Relaxed structures from a DFT study of Be on Si's site at the 90° Shockley partial in Si (Fd-3m)

They can include metastable forms and reference structures, such as a clean host or a free molecule. Learned potentials proposed many of the starting structures, and made any amorphous part.

The defect in the dipole's cell (BeSi575), relaxed in r2SCAN:
576
Lattice="18.8433 -18.9121 -0.0004 21.0148 18.9121 -0.0003 0 0 15.3992" pbc="T T T"
Si 16.447 -12.99 0.046
Si 23.08 -12.991 0.044
Si 18.664 -12.205 0.039
Si 25.255 -12.157 0.035
Si 11.93 -9.863 0.03
Si 9.706 -5.791 0.047
Si 30.718 5.67 0.034
Si 32.9 6.653 0.046
Si 26.261 9.052 0
Si 21.79 9.849 -0.001
Si 28.5 9.855 0.032
Si 15.169 12.173 0.039
Si 21.757 12.211 0.044
Si 17.344 13.004 0.048
Si 21.005 -16.151 0.103
Si 16.547 -15.352 0.091
Si 7.476 -6.66 0.053
Si 9.696 -3.375 0.068
Si 31.778 -2.867 0.135
Si 5.069 -2.75 0.111
Si 35.346 2.767 0.107
Si 8.647 2.896 0.129
Be 30.695 3.386 0.078
Si 4.341 3.567 0.103
Si 23.973 12.996 0.051
Si 17.238 15.358 0.108
Si 23.871 15.358 0.097
Si 19.419 16.164 0.108
Si 37.937 -0.39 0.198
Si 2.479 0.402 0.198
Si 4.736 -0.394 0.263
Si 35.682 0.41 0.269
Si 31.346 -0.588 0.54
Si 9.089 0.618 0.533
Si 29.066 -0.598 1.411
Si 11.36 0.626 1.421
Si 15.745 -0.397 1.686
Si 22.42 -0.382 1.748
Si 18.007 0.394 1.747
Si 24.68 0.41 1.683
Si 26.37 -5.918 1.84
Si 26.435 -3.579 1.799
Si 13.149 -3.476 1.821
Si 19.901 -3.539 1.822
Si 28.647 -2.88 1.782
Si 15.448 -2.743 1.815
Si 22.136 -2.732 1.811
Si 18.287 2.745 1.811
Si 24.984 2.757 1.818
Si 11.776 2.909 1.781
Si 20.523 3.549 1.822
Si 27.284 3.467 1.778
Si 13.991 3.595 1.798
Si 14.054 5.935 1.84
Si 15.288 -9.844 1.925
Si 21.944 -9.843 1.915
Si 28.52 -9.795 1.862
Si 17.519 -9.058 1.915
Si 24.141 -9.035 1.905
Si 30.738 -6.783 1.859
Si 17.557 -6.693 1.872
Si 24.165 -6.69 1.862
Si 13.083 -5.857 1.876
Si 19.789 -5.901 1.863
Si 31.921 2.667 1.919
Si 20.636 5.91 1.865
Si 27.356 5.85 1.872
Si 29.617 6.618 1.913
Si 16.261 6.704 1.863
Si 22.87 6.698 1.872
Si 9.686 6.8 1.858
Si 16.283 9.049 1.907
Si 22.904 9.063 1.919
Si 11.905 9.812 1.864
Si 25.136 9.844 1.929
Si 18.48 9.854 1.918
Si 17.689 -16.14 2.024
Si 19.89 -15.351 2.02
Si 13.074 -13.029 1.962
Si 19.78 -12.993 1.97
Si 15.3 -12.218 1.963
Si 21.98 -12.199 1.962
Si 10.81 -9.032 1.952
Si 10.827 -6.627 1.959
Si 32.919 -5.976 1.969
Si 6.322 -5.889 1.983
Si 32.855 -3.644 2.045
Si 6.245 -3.516 2.023
Si 34.988 -2.753 2.043
Si 8.467 -2.651 2.03
Si 5.438 2.768 2.038
Si 34.146 3.505 2.02
Si 7.568 3.66 2.041
Si 7.506 5.992 1.967
Si 29.608 9.02 1.957
Si 18.442 12.211 1.967
Si 25.11 12.216 1.97
Si 20.642 13.002 1.975
Si 20.532 15.361 2.025
Si 22.733 16.151 2.03
Si 1.406 -0.4 2.116
Si 39.012 0.411 2.117
Si 34.608 -0.409 2.211
Si 5.804 0.42 2.212
Si 8.085 -0.314 2.393
Si 32.345 0.366 2.406
Si 12.374 -0.307 3.416
Si 28.059 0.328 3.411
Si 25.764 -0.387 3.583
Si 14.668 0.404 3.586
Si 29.649 -3.738 3.731
Si 16.552 -3.54 3.746
Si 23.206 -3.524 3.739
Si 18.812 -2.751 3.743
Si 25.428 -2.732 3.715
Si 12.025 -2.649 3.738
Si 19.085 -0.399 3.679
Si 21.34 0.409 3.678
Si 14.998 2.748 3.715
Si 28.408 2.673 3.718
Si 21.611 2.762 3.746
Si 17.22 3.538 3.739
Si 23.871 3.546 3.743
Si 10.774 3.757 3.731
Si 18.634 -9.841 3.844
Si 25.225 -9.822 3.835
Si 14.163 -9.053 3.846
Si 20.849 -9.049 3.835
Si 27.423 -9.045 3.789
Si 14.196 -6.671 3.805
Si 20.884 -6.687 3.792
Si 27.426 -6.724 3.769
Si 29.645 -6.044 3.771
Si 16.449 -5.904 3.792
Si 23.098 -5.883 3.782
Si 17.327 5.897 3.784
Si 23.979 5.91 3.793
Si 10.779 6.063 3.772
Si 12.999 6.741 3.769
Si 19.542 6.698 3.794
Si 26.236 6.67 3.796
Si 13.002 9.062 3.791
Si 19.574 9.059 3.839
Si 26.261 9.052 3.848
Si 15.2 9.837 3.837
Si 21.79 9.849 3.848
Si 16.552 -15.35 3.942
Si 16.446 -12.989 3.893
Si 23.08 -12.991 3.894
Si 18.664 -12.204 3.888
Si 25.254 -12.157 3.885
Si 11.925 -9.857 3.876
Si 7.476 -6.658 3.903
Si 9.707 -5.791 3.896
Si 9.696 -3.375 3.918
Si 35.352 2.763 3.947
Si 30.75 3.368 3.87
Si 30.712 5.786 3.87
Si 32.942 6.655 3.888
Si 28.499 9.856 3.877
Si 15.169 12.172 3.889
Si 21.757 12.212 3.894
Si 17.344 13.004 3.899
Si 23.973 12.996 3.901
Si 23.87 15.358 3.947
Si 21.005 -16.151 3.954
Si 31.777 -2.879 3.982
Si 5.069 -2.75 3.961
Si 37.939 -0.391 4.047
Si 2.479 0.402 4.048
Si 8.648 2.896 3.978
Si 4.341 3.567 3.953
Si 17.239 15.358 3.958
Si 19.42 16.163 3.958
Si 4.736 -0.394 4.113
Si 35.683 0.408 4.115
Si 31.34 -0.601 4.378
Si 9.089 0.618 4.383
Si 29.067 -0.608 5.27
Si 11.359 0.626 5.271
Si 15.745 -0.397 5.536
Si 24.685 0.409 5.533
Si 26.435 -3.579 5.649
Si 28.649 -2.89 5.632
Si 22.421 -0.382 5.597
Si 18.007 0.394 5.597
Si 11.776 2.909 5.63
Si 13.99 3.596 5.648
Si 28.52 -9.795 5.712
Si 30.738 -6.783 5.709
Si 17.557 -6.692 5.722
Si 24.165 -6.69 5.712
Si 13.083 -5.858 5.726
Si 19.79 -5.9 5.713
Si 26.37 -5.919 5.689
Si 13.148 -3.477 5.671
Si 19.902 -3.539 5.672
Si 15.448 -2.743 5.665
Si 22.138 -2.732 5.66
Si 18.286 2.744 5.662
Si 24.981 2.755 5.663
Si 20.522 3.549 5.673
Si 27.285 3.482 5.66
Si 14.054 5.935 5.69
Si 20.636 5.91 5.715
Si 27.342 5.863 5.724
Si 16.26 6.704 5.713
Si 22.87 6.698 5.722
Si 9.686 6.8 5.708
Si 11.905 9.813 5.713
Si 13.082 -13.018 5.824
Si 19.78 -12.992 5.82
Si 15.31 -12.213 5.814
Si 21.98 -12.199 5.812
Si 15.289 -9.84 5.776
Si 21.944 -9.842 5.765
Si 17.521 -9.057 5.765
Si 10.814 -9.031 5.804
Si 24.141 -9.035 5.754
Si 10.826 -6.625 5.809
Si 32.918 -5.976 5.819
Si 6.322 -5.888 5.833
Si 7.506 5.993 5.817
Si 29.603 6.621 5.795
Si 16.283 9.049 5.758
Si 29.61 9.028 5.804
Si 22.903 9.063 5.768
Si 25.136 9.844 5.778
Si 18.48 9.854 5.769
Si 18.442 12.211 5.818
Si 25.11 12.217 5.82
Si 20.642 13.003 5.825
Si 17.69 -16.14 5.876
Si 19.891 -15.35 5.87
Si 32.854 -3.644 5.896
Si 6.245 -3.515 5.873
Si 34.985 -2.752 5.892
Si 8.467 -2.651 5.879
Si 31.949 2.664 5.87
Si 5.439 2.768 5.888
Si 34.174 3.521 5.864
Si 7.569 3.661 5.89
Si 20.532 15.361 5.876
Si 22.733 16.151 5.88
Si 1.406 -0.4 5.966
Si 39.012 0.411 5.969
Si 34.615 -0.405 6.063
Si 5.804 0.42 6.062
Si 8.085 -0.313 6.242
Si 32.334 0.331 6.249
Si 12.374 -0.307 7.266
Si 28.057 0.321 7.268
Si 25.761 -0.389 7.437
Si 14.668 0.404 7.436
Si 19.086 -0.398 7.528
Si 21.342 0.409 7.528
Si 27.423 -9.044 7.639
Si 20.884 -6.687 7.642
Si 27.426 -6.723 7.619
Si 29.646 -6.044 7.622
Si 16.45 -5.904 7.642
Si 23.099 -5.883 7.632
Si 29.651 -3.738 7.585
Si 16.552 -3.54 7.596
Si 23.206 -3.524 7.59
Si 18.813 -2.751 7.593
Si 25.428 -2.733 7.566
Si 12.025 -2.649 7.588
Si 14.997 2.748 7.565
Si 28.4 2.665 7.59
Si 21.614 2.762 7.593
Si 17.218 3.538 7.589
Si 23.877 3.547 7.595
Si 10.773 3.758 7.581
Si 17.326 5.896 7.633
Si 23.977 5.912 7.644
Si 10.779 6.063 7.621
Si 12.999 6.741 7.619
Si 19.542 6.698 7.644
Si 13.002 9.062 7.641
Si 16.448 -12.988 7.747
Si 23.081 -12.99 7.744
Si 18.665 -12.203 7.739
Si 25.255 -12.156 7.735
Si 11.926 -9.852 7.731
Si 18.635 -9.841 7.695
Si 25.225 -9.821 7.684
Si 14.165 -9.051 7.698
Si 20.85 -9.048 7.685
Si 14.196 -6.67 7.656
Si 9.707 -5.791 7.746
Si 30.714 5.797 7.744
Si 26.233 6.674 7.656
Si 32.946 6.661 7.749
Si 19.574 9.059 7.689
Si 26.259 9.055 7.7
Si 15.2 9.838 7.687
Si 21.79 9.849 7.698
Si 28.499 9.853 7.731
Si 15.168 12.173 7.74
Si 21.757 12.212 7.744
Si 17.343 13.006 7.749
Si 21.007 -16.151 7.803
Si 16.55 -15.35 7.792
Si 7.477 -6.659 7.752
Si 9.696 -3.375 7.768
Si 31.778 -2.877 7.834
Si 5.069 -2.748 7.811
Si 35.349 2.762 7.808
Si 8.647 2.896 7.828
Si 30.73 3.383 7.771
Si 4.342 3.567 7.802
Si 23.973 12.996 7.751
Si 17.237 15.36 7.809
Si 23.871 15.358 7.797
Si 19.418 16.164 7.808
Si 37.939 -0.39 7.899
Si 2.479 0.403 7.899
Si 4.736 -0.393 7.963
Si 35.681 0.407 7.97
Si 31.337 -0.598 8.242
Si 9.089 0.618 8.233
Si 29.064 -0.607 9.131
Si 11.359 0.626 9.121
Si 15.745 -0.397 9.385
Si 22.421 -0.382 9.448
Si 18.007 0.394 9.446
Si 24.685 0.409 9.389
Si 26.371 -5.918 9.54
Si 26.435 -3.579 9.502
Si 13.148 -3.476 9.521
Si 19.902 -3.539 9.522
Si 28.65 -2.891 9.485
Si 15.448 -2.743 9.514
Si 22.138 -2.732 9.511
Si 18.286 2.744 9.509
Si 24.981 2.756 9.519
Si 11.776 2.909 9.481
Si 20.522 3.549 9.52
Si 27.284 3.483 9.532
Si 13.99 3.596 9.498
Si 14.054 5.935 9.54
Si 15.289 -9.84 9.628
Si 21.945 -9.842 9.615
Si 28.521 -9.795 9.562
Si 17.521 -9.056 9.615
Si 24.142 -9.034 9.604
Si 30.738 -6.781 9.56
Si 17.558 -6.691 9.572
Si 24.166 -6.689 9.562
Si 13.083 -5.857 9.577
Si 19.79 -5.9 9.563
Si 20.636 5.91 9.565
Si 27.342 5.864 9.581
Si 16.26 6.704 9.562
Si 22.869 6.698 9.574
Si 9.686 6.8 9.558
Si 16.283 9.049 9.607
Si 22.903 9.064 9.618
Si 11.905 9.813 9.564
Si 25.135 9.844 9.631
Si 18.48 9.855 9.618
Si 17.694 -16.14 9.724
Si 19.892 -15.35 9.718
Si 13.083 -13.016 9.685
Si 19.782 -12.992 9.67
Si 15.311 -12.212 9.667
Si 21.981 -12.198 9.662
Si 10.814 -9.029 9.659
Si 10.826 -6.624 9.66
Si 32.918 -5.973 9.67
Si 6.321 -5.887 9.682
Si 6.245 -3.515 9.722
Si 34.985 -2.75 9.745
Si 8.467 -2.65 9.729
Si 5.438 2.768 9.738
Si 34.174 3.523 9.725
Si 7.568 3.661 9.741
Si 7.507 5.993 9.667
Si 29.601 6.626 9.666
Si 29.609 9.031 9.66
Si 18.442 12.211 9.667
Si 25.11 12.217 9.67
Si 20.642 13.003 9.675
Si 20.532 15.361 9.725
Si 22.732 16.151 9.73
Si 32.852 -3.64 9.751
Si 1.406 -0.4 9.816
Si 39.012 0.411 9.819
Si 31.948 2.669 9.752
Si 34.613 -0.402 9.92
Si 5.804 0.42 9.912
Si 8.085 -0.313 10.092
Si 32.333 0.334 10.11
Si 12.374 -0.306 11.115
Si 28.059 0.329 11.129
Si 25.763 -0.387 11.292
Si 14.668 0.404 11.286
Si 29.652 -3.734 11.439
Si 16.552 -3.539 11.445
Si 23.207 -3.523 11.441
Si 18.812 -2.751 11.442
Si 25.428 -2.731 11.418
Si 12.025 -2.648 11.438
Si 19.085 -0.399 11.377
Si 21.34 0.409 11.378
Si 14.998 2.749 11.414
Si 21.611 2.762 11.442
Si 17.22 3.538 11.438
Si 23.871 3.547 11.448
Si 10.773 3.758 11.431
Si 18.636 -9.84 11.545
Si 25.226 -9.821 11.534
Si 14.163 -9.051 11.549
Si 20.851 -9.047 11.534
Si 27.424 -9.044 11.489
Si 14.196 -6.67 11.507
Si 20.885 -6.687 11.492
Si 27.427 -6.722 11.47
Si 29.647 -6.041 11.473
Si 16.449 -5.903 11.492
Si 23.099 -5.882 11.482
Si 28.406 2.672 11.461
Si 17.327 5.896 11.483
Si 23.979 5.911 11.495
Si 10.779 6.063 11.471
Si 12.999 6.741 11.469
Si 19.542 6.698 11.494
Si 26.235 6.671 11.517
Si 13.002 9.062 11.491
Si 19.575 9.059 11.538
Si 15.2 9.838 11.536
Si 21.79 9.849 11.548
Si 16.553 -15.35 11.639
Si 16.45 -12.987 11.599
Si 23.081 -12.99 11.593
Si 18.666 -12.202 11.589
Si 25.255 -12.156 11.585
Si 11.925 -9.854 11.584
Si 7.476 -6.656 11.6
Si 9.707 -5.79 11.597
Si 9.696 -3.374 11.617
Si 30.709 5.794 11.613
Si 32.942 6.658 11.609
Si 26.26 9.054 11.551
Si 28.498 9.859 11.585
Si 15.168 12.173 11.589
Si 21.757 12.212 11.593
Si 17.343 13.005 11.598
Si 23.973 12.996 11.601
Si 23.87 15.358 11.647
Si 21.005 -16.151 11.653
Si 31.776 -2.864 11.689
Si 5.069 -2.75 11.66
Si 37.937 -0.39 11.748
Si 2.479 0.402 11.748
Si 35.357 2.765 11.666
Si 8.647 2.896 11.678
Si 30.743 3.38 11.668
Si 4.34 3.567 11.652
Si 17.237 15.36 11.66
Si 19.418 16.164 11.658
Si 4.736 -0.394 11.812
Si 35.682 0.409 11.825
Si 31.337 -0.584 12.108
Si 9.089 0.618 12.083
Si 29.06 -0.599 12.997
Si 11.36 0.627 12.971
Si 15.745 -0.396 13.235
Si 24.681 0.41 13.241
Si 28.648 -2.884 13.336
Si 22.42 -0.382 13.297
Si 18.007 0.394 13.297
Si 11.776 2.909 13.33
Si 13.991 3.595 13.347
Si 28.52 -9.795 13.412
Si 30.738 -6.782 13.41
Si 17.557 -6.692 13.422
Si 24.165 -6.69 13.412
Si 13.083 -5.857 13.427
Si 19.79 -5.9 13.412
Si 26.371 -5.918 13.39
Si 26.435 -3.579 13.353
Si 13.149 -3.476 13.371
Si 19.901 -3.539 13.371
Si 15.448 -2.743 13.364
Si 22.136 -2.732 13.361
Si 18.288 2.745 13.36
Si 24.983 2.758 13.363
Si 20.523 3.549 13.371
Si 27.282 3.467 13.411
Si 14.054 5.935 13.39
Si 20.636 5.91 13.414
Si 27.355 5.852 13.432
Si 16.261 6.704 13.412
Si 22.869 6.698 13.425
Si 9.686 6.8 13.408
Si 11.905 9.813 13.413
Si 13.079 -13.025 13.542
Si 19.781 -12.993 13.52
Si 15.304 -12.215 13.516
Si 21.981 -12.199 13.512
Si 15.289 -9.841 13.478
Si 21.945 -9.842 13.465
Si 17.52 -9.057 13.465
Si 10.811 -9.03 13.511
Si 24.142 -9.035 13.454
Si 10.827 -6.626 13.509
Si 32.918 -5.974 13.519
Si 6.322 -5.888 13.533
Si 7.506 5.993 13.516
Si 29.613 6.627 13.546
Si 16.283 9.049 13.456
Si 29.607 9.025 13.505
Si 22.904 9.063 13.468
Si 25.136 9.844 13.481
Si 18.48 9.854 13.468
Si 18.442 12.211 13.516
Si 25.11 12.217 13.52
Si 20.642 13.003 13.524
Si 17.69 -16.14 13.575
Si 19.89 -15.351 13.569
Si 32.853 -3.641 13.599
Si 6.245 -3.516 13.572
Si 34.985 -2.751 13.594
Si 8.467 -2.651 13.579
Si 5.438 2.768 13.588
Si 34.145 3.508 13.565
Si 7.567 3.661 13.59
Si 20.532 15.361 13.575
Si 22.733 16.151 13.579
Si 1.406 -0.4 13.665
Si 39.013 0.41 13.668
Si 31.913 2.714 13.705
Si 34.602 -0.404 13.767
Si 5.804 0.42 13.761
Si 8.085 -0.314 13.942
Si 32.341 0.375 13.961
Si 12.374 -0.307 14.965
Si 28.036 0.367 14.976
Si 25.764 -0.395 15.138
Si 14.668 0.404 15.136
Si 19.086 -0.398 15.228
Si 21.341 0.41 15.228
Si 27.423 -9.044 15.339
Si 20.883 -6.689 15.342
Si 27.427 -6.723 15.319
Si 29.646 -6.042 15.322
Si 16.45 -5.902 15.342
Si 23.096 -5.885 15.332
Si 29.653 -3.736 15.287
Si 16.553 -3.538 15.295
Si 23.203 -3.528 15.29
Si 18.813 -2.75 15.292
Si 25.42 -2.734 15.267
Si 12.025 -2.649 15.288
Si 14.998 2.749 15.264
Si 28.508 2.687 15.284
Si 21.614 2.762 15.293
Si 17.22 3.538 15.288
Si 23.875 3.545 15.296
Si 10.773 3.757 15.281
Si 17.327 5.896 15.333
Si 23.98 5.91 15.344
Si 10.779 6.063 15.321
Si 12.999 6.741 15.319
Si 19.542 6.698 15.343
Si 13.002 9.062 15.34
Si 18.634 -9.842 15.394
Si 25.225 -9.821 15.384
Si 14.161 -9.05 15.397
Si 20.849 -9.049 15.384
Si 14.198 -6.669 15.356
Si 26.236 6.67 15.356
Si 19.575 9.059 15.388
Si 15.2 9.837 15.386
